crystal; space group; system; functional; remark; result
indium(III) phosphide (InP); F-43m, No. 216; ordered alloy with C on 1 of 8 P sites, F-43m In₈P₇C cell, zero net charge, (111)[11-2] shear deformation with all other strains free to relax; r2SCAN; -; "true shear stress at a shear strain of 1.4% 0.31 GPa; true shear stress at a shear strain of 3.5% 0.77 GPa; true shear stress at a shear strain of 7% 1.46 GPa; true shear stress at a shear strain of 10.5% 2.09 GPa; true shear stress at a shear strain of 14% 2.65 GPa; true shear stress at a shear strain of 17.5% 3.12 GPa"
platinum monosilicide (PtSi); Pnma, No. 62; MnP structure with b < a < c, sheared on the (010) plane in the [100] direction, remaining stresses relaxed to zero; r2SCAN; in r2SCAN the structure is unstable, or nearly so, even before it's strained; "true shear stress at a shear strain of 1.4% 0.75 GPa; true shear stress at a shear strain of 3.5% 1.80 GPa; true shear stress at a shear strain of 7% 3.23 GPa; true shear stress at a shear strain of 10.5% 4.19 GPa; true shear stress at a shear strain of 14% 4.78 GPa; true shear stress at a shear strain of 17.5% 5.23 GPa"
ruthenium metal (Ru); Fm-3m, No. 225; shear plane (110), shear direction [1-10], remaining stresses zero; RPBE; past the first instability in r2SCAN; "true shear stress at a shear strain of 14% 17.5 GPa; true shear stress at a shear strain of 17.5% 21.3 GPa; true shear stress at a shear strain of 21% 24.2 GPa; true shear stress at a shear strain of 24.5% 25.8 GPa; true shear stress at a shear strain of 26.3% 26.0 GPa; true shear stress at a shear strain of 28% 25.8 GPa"
Al3Sc; Pm-3m; L12 structure, under a constant hydrostatic tension of 2 GPa, in shear on (111) along [11-2], other stresses relaxed, stress and strain counted from the hydrostatic state; PBEsol; -; "true shear stress at a shear strain of 14% 5.69 GPa; true shear stress at a shear strain of 17.5% 6.04 GPa; true shear stress at a shear strain of 21% 6.20 GPa; true shear stress at a shear strain of 22.8% 6.04 GPa; true shear stress at a shear strain of 24.5% 5.57 GPa"
magnesium difluoride (MgF₂); P4₂/mnm, No. 136; rutile-type structure, shear on (001) along [010], other stresses relaxed; r2SCAN; -; "true shear stress at a shear strain of 1.4% 0.82 GPa; true shear stress at a shear strain of 3.5% 2.05 GPa; true shear stress at a shear strain of 7% 4.06 GPa; true shear stress at a shear strain of 10.5% 6.04 GPa; true shear stress at a shear strain of 14% 7.95 GPa; true shear stress at a shear strain of 17.5% 9.76 GPa"
nickel (Ni); Fm-3m, No. 225; shear plane (111), shear direction [1-10], remaining stresses zero; PBEsol; -; "true shear stress at a shear strain of 15.8% 7.02 GPa; true shear stress at a shear strain of 17.5% 6.55 GPa"
platinum (Pt); Fm-3m, No. 225; shear plane (110), shear direction [1-10], remaining stresses zero; r2SCAN; "a lower, probably false magnetic state was set aside; sensitive to the electronic smearing"; "true shear stress at a shear strain of 1.4% 0.59 GPa; true shear stress at a shear strain of 3.5% 1.43 GPa"
Ga2O3; R-3c; corundum-type structure, in shear on (0001) along [-1100], other stresses relaxed; RPBE; past the first instability in r2SCAN; "true shear stress at a shear strain of 17.5% 8.42 GPa; true shear stress at a shear strain of 19.1% 8.52 GPa; true shear stress at a shear strain of 21% 8.38 GPa; true shear stress at a shear strain of 24.5% 6.51 GPa"
Pd₂Al₃; P-3m1, No. 164; D5_13, shear on the (10-11) plane in the [-12-10] direction, remaining stresses relaxed to zero; RPBE; the indices depend on the axes' setting, which may be turned 180° about c from the usual one; true shear stress at a shear strain of 21% 10.8 GPa
CuZn; Pm-3m, No. 221; shear plane (112), shear direction [-1-11], remaining stresses zero; PBEsol; so low a stress is rough, and there may be a later peak; "true shear stress at a shear strain of 1.4% 0.11 GPa; true shear stress at a shear strain of 3.5% 0.32 GPa; true shear stress at a shear strain of 4.4% 0.38 GPa; true shear stress at a shear strain of 5.2% 0.41 GPa; true shear stress at a shear strain of 6.1% 0.39 GPa; true shear stress at a shear strain of 7% 0.36 GPa"
vanadium trialuminide (VAl₃); I4/mmm, No. 139; D0₂₂-type, [010] shear on (001), only the resolved shear stress nonzero; r2SCAN; -; "true shear stress at a shear strain of 1.4% 1.62 GPa; true shear stress at a shear strain of 3.5% 4.03 GPa; true shear stress at a shear strain of 7% 7.87 GPa; true shear stress at a shear strain of 10.5% 11.4 GPa; true shear stress at a shear strain of 14% 14.4 GPa; true shear stress at a shear strain of 17.5% 17.0 GPa"
NiAl3; Pnma; cementite-type structure, axes c < a < b, in shear on (010) along [100], other stresses relaxed; PBEsol; -; "true shear stress at a shear strain of 1.4% 1.01 GPa; true shear stress at a shear strain of 3.5% 2.51 GPa; true shear stress at a shear strain of 7% 5.03 GPa; true shear stress at a shear strain of 10.5% 7.46 GPa; true shear stress at a shear strain of 14% 9.27 GPa; true shear stress at a shear strain of 17.5% 10.4 GPa"